Simulation summary

## slab model of the monoclinic HfO2 (100) surface (P21/c, free-standing, 6 cation layers), surface loading of 1 HF for every 27 Å² of each face
one-shot HSE06 on r²SCAN+rVV10 orbitals and geometries results
remark: this method missed its lab check; sensitive to the arrangement of H; the k-mesh can miss a band edge
ionization energy (IE) from the bulk VBM to the mean vacuum level of the two faces: 9.04 eV